DFT results

Calculations on the (3 3 1) surface plane of L21 Co₂MnSi with DFT (r2SCAN) yield an electron work function of 4.34 eV.
Calculations on the (0 1 0) surface plane of orthorhombic Mg₆PtAg₅ (#65) with DFT (r2SCAN) yield an electron work function of 4.16 eV.
With DFT (r2SCAN), we obtain for the (1 1 4) surface plane of tetragonal Pd₁₂ZnBi₃ (#123) an electron work function of 4.57 eV.
Calculations on the (011̄2) surface plane of rhombohedral Zr₅Ga₂C₃ (#166) with r²SCAN+rVV10 yield an electron work function of 3.42 eV.
Calculations on the (1 1 0) surface plane of monoclinic NiOsSb₄ (#12) (alternative termination, non-spin-polarized) with r²SCAN+rVV10 yield an electron work function of 4.78 eV.
Calculations on the (202̄1) surface plane of hexagonal Nd₃Dy (#194) with r²SCAN+rVV10 yield an electron work function of 3.09 eV.
With DFT (r2SCAN), we obtain for the (2 1 1̄) surface plane of monoclinic Ti₄TaV (#12) an electron work function of 3.37 eV.
Calculations on the (1 1 1) surface plane of orthorhombic VAs (#63) with DFT (r2SCAN) yield an electron work function of 4.79 eV.
With r²SCAN+rVV10, we obtain for the (011̄2) surface plane of rhombohedral Zr₃O (#167) an electron work function of 3.65 eV.
With DFT (r2SCAN), we obtain for the (1 0 0) surface plane of tetragonal BaAl₃Sn (#107) an electron work function of 3.58 eV.
Calculations on the (1 1 1) surface plane of tetragonal Pr₂ErSi₂ (#127) with DFT (r2SCAN) yield an electron work function of 3.63 eV.
With DFT (r2SCAN), we obtain for the (1 1 0) surface plane of tetragonal WMo₂O₆ (#136) an electron work function of 4.98 eV.
With r²SCAN+rVV10, we obtain for the (0 1 0) surface plane of monoclinic Sc₄ZrO (#15) an electron work function of 3.52 eV.
With DFT (r2SCAN), we obtain for the (101) surface of CaPtZn (Pnma) an electron work function of 2.86 eV.
Calculations on the (0 0 1) surface plane of monoclinic Th₃Pd₂Si₄ (#12) with DFT (r2SCAN) yield an electron work function of 3.85 eV.
Calculations on the (101̄1) surface plane of rhombohedral GdNi₃ (#166) with DFT (r2SCAN) yield an electron work function of 3.06 eV.